Relaxed structures from a DFT study of the P vacancy at the In core of the perfect 60° dislocation in InP (F-43m)

They can include metastable forms and reference structures, such as a clean host or a free molecule. Learned potentials proposed many of the starting structures, and made any amorphous part.

The defect in the dipole's cell (In288P287, charge +1), relaxed in r2SCAN:
575
Lattice="19.6787 -20.5315 -0.9592 23.5939 20.5315 0.4259 0 0 16.707" pbc="T T T"
P 23.936 -3.837 -0.076
In 19.051 -2.965 -0.075
In 26.344 -2.98 -0.076
P 16.709 -3.869 0.037
P 21.714 -7.247 0.119
P 29.081 -7.193 0.12
In 24.119 -6.399 0.081
P 31.545 -3.574 0.056
P 21.521 -17.534 0.223
In 23.983 -16.658 0.209
P 24.141 -14.091 0.226
In 26.588 -13.258 0.226
P 26.641 -10.671 0.185
In 21.784 -9.806 0.199
In 29.075 -9.808 0.204
In 16.908 -6.404 0.209
In 31.501 -6.23 0.169
P 11.41 -0.624 0.236
In 16.839 -16.653 0.294
In 19.359 -13.225 0.272
P 19.384 -10.672 0.266
P 16.959 -14.106 0.355
In 14.628 -9.825 0.411
P 14.551 -7.3 0.416
In 34.14 -2.883 0.359
In 12.054 -3.077 0.458
P 12.249 -10.687 0.554
P 42.109 -0.466 0.596
In 9.824 -6.613 0.651
P 34.911 -0.382 0.71
In 37.401 0.504 0.653
P 7.412 -7.341 0.776
P 9.796 -4.126 0.806
P 38.024 2.985 0.823
In 5.347 -2.946 0.941
In 35.866 7.336 0.923
In 33.464 4.107 1.027
P 33.451 6.601 1.038
P 6.018 -0.456 1.148
In 1.304 0.47 1.111
P 31.132 3.168 1.118
In 31.023 10.675 1.121
In 8.559 0.383 1.166
P 9.21 2.896 1.194
P 11.775 6.257 1.246
In 28.671 7.347 1.181
P 14.205 9.838 1.237
P 28.625 9.869 1.215
In 11.796 3.608 1.273
P 26.324 6.416 1.304
In 14.189 7.216 1.306
P 21.487 9.818 1.335
In 16.629 10.718 1.288
In 23.888 10.689 1.308
P 23.945 13.248 1.347
P 16.69 13.324 1.26
In 19.149 14.116 1.344
In 26.344 14.141 1.306
P 16.864 2.961 1.433
In 26.46 3.872 1.36
P 19.12 6.399 1.37
In 21.526 7.254 1.364
P 19.353 16.687 1.398
P 26.531 16.693 1.402
In 21.828 17.543 1.428
P 14.921 -0.548 1.463
P 24.119 2.959 1.458
In 19.272 3.831 1.461
In 17.265 0.409 1.62
P 22.18 -0.457 1.697
P 29.336 -0.423 1.697
In 24.55 0.425 1.666
P 20.281 -3.842 2.033
P 27.674 -3.806 2.048
In 22.662 -2.984 1.987
In 15.497 -2.996 2.107
In 30.111 -2.903 2.097
P 25.37 -7.243 2.181
In 20.488 -6.392 2.201
In 27.791 -6.384 2.193
In 31.392 0.869 2.153
In 20.366 -16.653 2.316
In 22.946 -13.229 2.315
P 22.991 -10.664 2.288
P 30.274 -10.727 2.305
In 25.413 -9.818 2.266
P 18.109 -7.266 2.296
P 32.719 -7.162 2.278
P 17.943 -17.567 2.368
P 20.527 -14.097 2.353
In 18.194 -9.81 2.359
In 35.185 -6.376 2.418
P 35.359 -3.79 2.449
In 15.814 -13.217 2.456
P 15.811 -10.683 2.485
In 13.359 -6.466 2.519
P 13.216 -3.948 2.525
In 37.877 -2.987 2.552
In 11.051 -9.896 2.66
P 11.013 -7.392 2.723
P 38.52 -0.475 2.694
In 40.982 0.444 2.685
In 6.287 -6.462 2.889
In 8.764 -3.18 2.924
In 34.023 0.7 2.932
In 36.965 3.946 2.925
P 6.365 -3.924 3.009
P 37.021 6.466 2.989
P 34.579 3.168 3.068
P 2.409 -0.43 3.203
In 4.893 0.457 3.231
In 29.924 4.059 3.197
In 32.262 7.382 3.15
P 32.224 9.89 3.203
P 9.511 -0.736 3.284
P 5.474 2.985 3.256
In 7.988 3.793 3.278
P 8.103 6.379 3.279
P 29.874 6.561 3.266
In 10.569 7.182 3.323
In 12.998 10.742 3.313
In 27.456 10.708 3.325
In 13.553 0.259 3.427
P 13.14 2.843 3.383
P 15.453 6.376 3.41
In 17.871 7.254 3.44
In 25.128 7.274 3.401
P 17.848 9.839 3.385
P 25.073 9.825 3.392
In 20.273 10.681 3.417
P 27.48 13.248 3.382
P 20.342 13.253 3.433
In 22.766 14.116 3.437
P 27.66 3.006 3.455
In 15.557 3.786 3.488
In 22.911 3.839 3.541
P 22.746 6.396 3.456
P 22.978 16.677 3.515
In 25.408 17.585 3.496
P 20.528 2.973 3.569
P 18.552 -0.45 3.749
In 28.054 0.486 3.736
P 25.745 -0.481 3.808
In 20.928 0.428 3.755
P 23.926 -3.849 4.101
In 19.049 -2.968 4.1
In 26.336 -2.997 4.1
P 16.708 -3.874 4.213
P 31.562 -3.581 4.242
P 21.707 -7.255 4.296
P 29.081 -7.197 4.297
In 24.112 -6.409 4.257
In 31.506 -6.239 4.346
P 21.507 -17.538 4.401
In 23.972 -16.662 4.386
P 24.135 -14.095 4.403
In 26.583 -13.262 4.402
In 19.351 -13.233 4.447
P 19.379 -10.679 4.442
P 26.638 -10.675 4.362
In 21.779 -9.813 4.375
In 29.073 -9.812 4.381
In 16.906 -6.41 4.384
P 11.41 -0.625 4.411
In 16.821 -16.669 4.465
P 16.955 -14.119 4.529
In 14.625 -9.835 4.585
P 14.549 -7.309 4.591
In 12.053 -3.078 4.636
In 34.175 -2.911 4.552
P 12.247 -10.704 4.729
In 9.821 -6.615 4.831
P 42.077 -0.455 4.782
In 37.462 0.439 4.813
P 35.016 -0.452 4.921
P 7.412 -7.355 4.963
P 9.795 -4.128 4.985
P 38.02 2.953 4.978
In 5.342 -2.944 5.112
In 35.864 7.315 5.093
In 33.46 4.066 5.185
P 33.453 6.566 5.217
P 6.02 -0.457 5.321
In 8.559 0.382 5.341
In 1.276 0.466 5.295
P 31.099 3.193 5.272
In 31.028 10.658 5.323
P 9.211 2.894 5.369
In 11.795 3.604 5.449
P 11.774 6.251 5.423
In 28.681 7.327 5.389
P 14.205 9.824 5.415
P 28.628 9.854 5.406
In 26.474 3.871 5.55
P 19.114 6.401 5.539
P 26.326 6.414 5.49
In 14.188 7.207 5.483
In 21.52 7.256 5.536
P 21.479 9.821 5.505
In 16.637 10.68 5.479
In 23.881 10.69 5.482
P 23.939 13.25 5.517
P 16.709 13.27 5.472
In 19.155 14.103 5.532
In 26.337 14.145 5.477
P 14.92 -0.553 5.638
P 16.861 2.959 5.608
P 24.128 2.96 5.645
In 19.267 3.832 5.635
P 19.369 16.673 5.602
P 26.525 16.695 5.572
In 21.832 17.55 5.615
In 17.264 0.406 5.794
P 22.167 -0.459 5.885
P 29.302 -0.443 5.853
In 24.533 0.425 5.875
In 31.405 0.828 6.11
P 20.276 -3.847 6.209
P 27.665 -3.816 6.224
In 22.656 -2.987 6.162
In 15.495 -3.002 6.283
In 30.103 -2.915 6.267
In 25.408 -9.824 6.443
P 25.364 -7.25 6.357
In 20.483 -6.397 6.377
In 27.785 -6.393 6.368
P 17.924 -17.572 6.55
In 20.351 -16.658 6.494
P 20.52 -14.102 6.531
In 22.94 -13.234 6.492
P 22.986 -10.67 6.465
P 30.272 -10.733 6.481
In 18.189 -9.816 6.534
P 18.105 -7.272 6.472
P 32.719 -7.176 6.456
In 15.806 -13.227 6.625
In 35.185 -6.398 6.608
P 15.806 -10.692 6.66
In 13.356 -6.476 6.693
P 13.214 -3.956 6.701
P 35.362 -3.817 6.653
In 37.868 -2.99 6.739
In 11.046 -9.911 6.833
P 11.01 -7.406 6.899
P 38.478 -0.473 6.938
In 40.95 0.441 6.884
In 33.98 0.66 7.016
In 6.28 -6.45 7.06
In 8.762 -3.177 7.099
In 36.959 3.921 7.07
P 6.361 -3.915 7.182
P 34.58 3.118 7.231
P 37.016 6.445 7.161
P 2.418 -0.433 7.37
In 4.898 0.456 7.403
P 5.475 2.984 7.429
In 29.965 3.995 7.418
In 32.291 7.308 7.358
P 32.233 9.831 7.393
P 9.511 -0.735 7.461
In 7.988 3.791 7.452
P 8.102 6.376 7.454
P 29.893 6.51 7.468
In 10.568 7.178 7.499
In 12.998 10.732 7.489
In 27.443 10.721 7.494
In 13.553 0.257 7.604
P 13.139 2.84 7.56
P 27.676 2.996 7.648
P 15.453 6.37 7.588
P 22.736 6.398 7.629
In 17.874 7.238 7.622
In 25.116 7.275 7.576
P 17.855 9.818 7.575
P 25.065 9.827 7.565
In 20.276 10.671 7.597
P 20.349 13.242 7.617
P 27.474 13.258 7.554
In 22.77 14.112 7.615
P 20.522 2.974 7.744
In 15.556 3.781 7.666
In 22.905 3.842 7.717
P 22.986 16.671 7.694
In 25.414 17.582 7.675
P 18.541 -0.454 7.928
In 20.913 0.428 7.936
In 28.108 0.483 7.934
P 25.78 -0.471 7.996
P 23.921 -3.85 8.275
In 19.046 -2.972 8.278
In 26.328 -2.995 8.272
In 24.109 -6.41 8.432
P 16.705 -3.878 8.39
P 31.548 -3.599 8.411
P 26.637 -10.677 8.537
P 21.704 -7.257 8.472
P 29.076 -7.204 8.472
In 31.498 -6.246 8.516
P 21.516 -17.537 8.569
In 16.797 -16.671 8.64
In 23.979 -16.661 8.559
P 24.137 -14.095 8.577
In 26.584 -13.263 8.578
In 19.345 -13.236 8.624
P 19.374 -10.683 8.618
In 21.775 -9.816 8.552
In 29.072 -9.816 8.556
In 16.902 -6.415 8.56
P 11.41 -0.627 8.587
P 16.944 -14.123 8.704
In 34.156 -2.904 8.722
In 14.618 -9.845 8.759
P 14.545 -7.318 8.767
In 12.053 -3.08 8.81
P 12.241 -10.721 8.903
P 42.112 -0.471 8.938
In 9.821 -6.615 9.003
In 37.291 0.466 8.996
P 7.409 -7.342 9.129
P 9.794 -4.128 9.159
P 34.772 -0.402 9.171
P 37.983 2.95 9.16
In 5.344 -2.941 9.29
In 35.853 7.298 9.262
In 33.542 3.9 9.425
P 33.481 6.438 9.423
P 6.02 -0.454 9.498
In 8.559 0.382 9.518
In 1.304 0.467 9.465
P 9.21 2.894 9.546
P 31.165 3.097 9.501
In 28.661 7.349 9.541
In 31.02 10.674 9.475
In 11.794 3.602 9.626
P 11.773 6.25 9.6
P 14.205 9.82 9.593
P 28.62 9.871 9.568
In 26.469 3.867 9.727
P 19.115 6.396 9.724
P 26.317 6.413 9.66
In 14.187 7.203 9.661
In 21.52 7.253 9.716
P 21.481 9.817 9.686
In 16.639 10.67 9.661
In 23.881 10.69 9.66
P 23.942 13.249 9.697
P 16.714 13.258 9.659
In 19.158 14.096 9.712
In 26.339 14.143 9.657
P 14.919 -0.552 9.817
P 16.86 2.958 9.787
P 24.122 2.96 9.817
In 19.267 3.829 9.815
P 19.372 16.667 9.785
P 26.529 16.694 9.751
In 21.837 17.536 9.794
P 29.407 -0.422 10.031
In 17.262 0.406 9.975
In 24.53 0.425 10.043
P 22.165 -0.46 10.059
In 22.656 -2.988 10.34
P 20.275 -3.847 10.386
P 27.653 -3.816 10.393
In 30.081 -2.917 10.423
P 25.363 -7.249 10.532
In 27.782 -6.392 10.54
In 15.495 -3.001 10.46
P 22.989 -10.666 10.641
In 25.41 -9.822 10.618
P 18.103 -7.274 10.648
P 32.714 -7.175 10.629
In 20.482 -6.398 10.554
In 31.514 0.826 10.578
P 17.941 -17.556 10.714
In 20.371 -16.651 10.661
P 20.527 -14.095 10.705
In 22.947 -13.231 10.666
P 30.271 -10.732 10.658
In 18.183 -9.82 10.709
In 15.793 -13.238 10.798
P 15.798 -10.7 10.836
In 35.179 -6.401 10.782
P 35.353 -3.817 10.817
In 13.358 -6.473 10.868
P 13.215 -3.953 10.876
In 37.859 -3.023 10.923
In 11.05 -9.904 11.004
P 38.493 -0.482 11.029
In 41.011 0.451 11.018
P 11.012 -7.4 11.073
In 6.282 -6.451 11.235
In 36.897 3.903 11.242
In 8.764 -3.178 11.276
P 36.995 6.429 11.338
P 6.363 -3.916 11.359
P 34.602 2.841 11.516
In 29.953 4.052 11.549
In 32.272 7.357 11.47
P 32.227 9.868 11.542
P 9.511 -0.735 11.637
P 2.42 -0.431 11.553
In 4.901 0.458 11.584
P 5.475 2.986 11.607
In 7.989 3.792 11.63
P 8.102 6.377 11.631
P 29.877 6.556 11.61
In 34.186 0.192 11.719
P 13.138 2.841 11.737
In 10.568 7.179 11.676
P 25.068 9.827 11.742
In 12.998 10.732 11.664
In 27.448 10.716 11.673
P 27.477 13.254 11.732
In 13.553 0.258 11.781
P 27.689 2.986 11.804
In 15.555 3.783 11.844
P 15.452 6.372 11.767
P 22.739 6.397 11.808
In 17.873 7.24 11.804
In 25.119 7.277 11.751
P 17.855 9.821 11.761
In 20.278 10.668 11.777
P 20.354 13.238 11.796
In 22.774 14.109 11.796
P 20.524 2.973 11.923
In 22.906 3.84 11.893
P 22.993 16.669 11.874
In 25.419 17.584 11.852
P 18.547 -0.451 12.106
In 20.922 0.429 12.116
In 28.102 0.454 12.073
P 25.773 -0.475 12.161
P 23.926 -3.845 12.454
In 19.049 -2.968 12.455
In 26.335 -2.995 12.452
P 21.71 -7.245 12.649
P 29.073 -7.197 12.646
In 24.115 -6.403 12.61
P 16.708 -3.873 12.567
P 31.517 -3.59 12.56
P 21.514 -17.534 12.748
In 23.979 -16.66 12.738
P 26.638 -10.674 12.715
In 21.787 -9.802 12.728
In 29.072 -9.811 12.733
In 16.907 -6.408 12.737
In 31.496 -6.244 12.688
In 16.907 -16.587 12.818
P 24.138 -14.092 12.755
In 26.585 -13.261 12.756
In 19.377 -13.203 12.799
P 19.386 -10.657 12.795
In 34.063 -2.718 12.754
P 11.41 -0.627 12.765
P 16.975 -14.058 12.884
In 14.627 -9.832 12.936
P 14.55 -7.307 12.944
In 12.053 -3.079 12.987
P 12.249 -10.697 13.078
P 42.09 -0.457 13.12
In 37.885 0.678 13.143
In 9.822 -6.615 13.179
P 7.41 -7.343 13.304
P 9.795 -4.128 13.336
P 38.071 3.149 13.345
In 35.865 7.325 13.436
In 5.347 -2.941 13.467
In 33.497 4.066 13.479
P 33.462 6.564 13.544
In 1.295 0.469 13.642
P 31.127 3.233 13.632
In 31.022 10.672 13.647
P 6.024 -0.454 13.676
In 8.563 0.384 13.696
P 9.212 2.897 13.723
In 28.674 7.337 13.723
P 28.625 9.862 13.748
In 31.625 0.759 13.81
In 11.796 3.606 13.804
P 11.774 6.254 13.778
P 26.323 6.414 13.833
In 14.189 7.209 13.839
P 14.205 9.829 13.771
In 16.636 10.684 13.844
In 23.885 10.688 13.838
P 16.712 13.28 13.836
In 26.342 14.145 13.833
In 26.476 3.869 13.875
P 19.116 6.397 13.902
In 21.522 7.253 13.893
P 21.484 9.817 13.865
P 23.946 13.247 13.876
In 19.164 14.094 13.887
P 26.532 16.695 13.929
P 14.919 -0.55 13.993
P 16.86 2.96 13.964
P 24.13 2.961 13.99
In 19.267 3.829 13.992
P 19.381 16.665 13.958
In 21.845 17.544 13.969
P 22.181 -0.454 14.238
P 29.437 -0.407 14.178
In 17.262 0.408 14.151
In 24.551 0.428 14.225
In 22.663 -2.981 14.519
P 20.282 -3.839 14.564
P 27.67 -3.802 14.577
In 15.496 -2.998 14.637
In 30.102 -2.898 14.601
P 25.371 -7.241 14.71
In 20.49 -6.389 14.732
In 27.791 -6.381 14.721
In 20.381 -16.647 14.848
In 22.951 -13.226 14.846
P 22.993 -10.661 14.818
P 30.278 -10.72 14.834
In 25.415 -9.816 14.797
P 18.11 -7.26 14.827
P 32.718 -7.143 14.804
P 17.951 -17.554 14.9
P 20.531 -14.09 14.883
In 18.197 -9.803 14.891
In 35.161 -6.284 14.907
P 35.293 -3.638 14.892
In 15.819 -13.202 14.991
P 15.812 -10.67 15.017
In 13.359 -6.47 15.046
P 13.216 -3.951 15.054
In 37.842 -2.98 15.055
In 11.05 -9.902 15.184
In 41.012 0.456 15.232
P 11.013 -7.397 15.25
P 38.486 -0.462 15.261
In 6.285 -6.451 15.412
P 6.364 -3.916 15.537
In 8.765 -3.177 15.453
In 36.976 3.979 15.489
P 37.019 6.493 15.521
In 33.801 0.838 15.556
P 34.575 3.226 15.596
P 2.421 -0.431 15.725
In 32.264 7.359 15.653
P 32.225 9.872 15.72
P 9.511 -0.734 15.815
In 4.902 0.457 15.759
P 5.477 2.987 15.784
In 7.991 3.795 15.807
In 29.946 4.006 15.751
P 8.106 6.381 15.808
P 29.884 6.523 15.796
In 27.449 10.72 15.846
In 13.004 10.754 15.841
P 13.139 2.843 15.915
P 15.454 6.375 15.944
In 10.572 7.188 15.853
In 25.122 7.274 15.925
P 17.858 9.825 15.934
P 25.071 9.825 15.92
P 27.479 13.257 15.909
In 13.553 0.26 15.959
P 27.664 3.008 15.981
In 15.557 3.785 16.021
P 22.741 6.398 15.984
In 17.874 7.243 15.981
In 20.282 10.671 15.954
P 20.355 13.241 15.974
In 22.776 14.11 15.971
P 22.993 16.671 16.049
In 25.421 17.582 16.03
P 20.526 2.974 16.097
In 22.908 3.843 16.063
In 28.178 0.513 16.234
P 25.837 -0.452 16.328
P 18.547 -0.449 16.28
In 20.921 0.43 16.287
